Simulation summary

* TaTi3P2 (space group No. 107): r2SCAN elastic constant C44 95.73 GPa, Poisson's ratio (Hill average) 0.273, longitudinal speed of sound in a polycrystal 6.540 km/s, transverse speed of sound in a polycrystal 3.658 km/s, elastic Debye temperature 494.3 K